Computed values

PBEsol predicts that Lu2IrCo (P4/mmm) has an orbital moment of the most magnetic element of 0.032 Bohr magnetons.
LDA gives CrC2 (P6/mmm) (cell parameters taken from CrB2) an orbital moment of the most magnetic element of -0.026 Bohr magnetons.
PBEsol gives L21 TaCo2Al ((110) in-plane biaxial strain of -1%) an orbital moment of the most magnetic element of 0.052 Bohr magnetons, a strain energy of 3.615 meV/atom and a direction-averaged in-plane stress σip (positive for tension) of -4.299 GPa.
PBEsol gives CrPt5 (P4/mmm) an orbital moment of the most magnetic element of 0.010 Bohr magnetons, a Poisson's ratio (Voigt–Reuss–Hill average) of 0.344, an aggregate compressional wave velocity VP of 4.610 km/s, a speed of sound (shear waves, polycrystal) of 2.246 km/s and a Debye temperature (elastic) of 309.0 K.
LDA gives Fe2In3 (P-3m1) an orbital moment of the most magnetic element of 0.097 Bohr magnetons, a Poisson's ratio (Voigt–Reuss–Hill average) of 0.348, an aggregate compressional wave velocity VP of 4.159 km/s, a speed of sound (shear waves, polycrystal) of 2.008 km/s and a Debye temperature (elastic) of 258.9 K.
PBEsol predicts that ScFe2Ga4 (I4/mmm) has an orbital moment of the most magnetic element of 0.045 Bohr magnetons, a Poisson's ratio (Voigt–Reuss–Hill average) of 0.280, an aggregate compressional wave velocity VP of 5.393 km/s, a speed of sound (shear waves, polycrystal) of 2.982 km/s and a Debye temperature (elastic) of 409.5 K.
r2SCAN gives YMnFeGe2 (I-4m2) (-0.75% biaxial strain in the (001) plane) (remark: doubtful) an orbital moment of the most magnetic element of 0.013 Bohr magnetons, a strain energy of 1.178 meV/atom and a direction-averaged in-plane stress σip (positive for tension) of -1.453 GPa.
LDA gives TiMnPd6 (P4/mmm) an orbital moment of the most magnetic element of 0.013 Bohr magnetons, a Poisson's ratio (Voigt–Reuss–Hill average) of 0.320, an aggregate compressional wave velocity VP of 5.474 km/s, a speed of sound (shear waves, polycrystal) of 2.815 km/s and a Debye temperature (elastic) of 389.8 K.
PBEsol gives TiMnRh2 (P4/mmm) (cell parameters taken from ScMnRh2) an orbital moment of the most magnetic element of 0.017 Bohr magnetons.
PBEsol gives CrFe5Al2 (I4/mmm) an orbital moment of the most magnetic element of 0.020 Bohr magnetons, a Poisson's ratio (Voigt–Reuss–Hill average) of 0.278, an aggregate compressional wave velocity VP of 7.176 km/s, a speed of sound (shear waves, polycrystal) of 3.981 km/s and a Debye temperature (elastic) of 594.0 K.
PBEsol predicts that TaRhCoPt (Pmmm) (uniaxial [001] strain of +1%) has an orbital moment of the most magnetic element of 0.001 Bohr magnetons, a strain energy of 1.219 meV/atom and a uniaxial stress σ (positive in tension) of 2.941 GPa.
r2SCAN predicts that D03-ordered triiron aluminide (+2% biaxial strain in (111), no Poisson relaxation) (remark: doubtful) has an orbital moment of the most magnetic element of 0.050 Bohr magnetons, a strain energy of 9.495 meV/atom and a direction-averaged in-plane stress σip (positive for tension) of 6.089 GPa.
LDA gives Fe2CuAlC (P4/mmm) an orbital moment of the most magnetic element of 0.014 Bohr magnetons, a Poisson's ratio (Voigt–Reuss–Hill average) of 0.314, an aggregate compressional wave velocity VP of 7.362 km/s, a speed of sound (shear waves, polycrystal) of 3.831 km/s and a Debye temperature (elastic) of 589.1 K.
PBEsol gives CoNi2Ga (P4/mmm) an orbital moment of the most magnetic element of 0.085 Bohr magnetons.
LDA predicts that TiIrCoCu (Pmmm) has an orbital moment of the most magnetic element of 0.075 Bohr magnetons.
r2SCAN gives Fe2PtB2 (P4/mbm) (remark: doubtful) an orbital moment of the most magnetic element of 0.040 Bohr magnetons.